SnSb2Se2Te2 in R3m, sheet, 2 layers / rev-vdW-DF2 / average nearest-neighbor distance: 2.945 Å / vertical distance between the top and bottom atoms: 24.79 Å / mean interlayer distance: 13.79 Å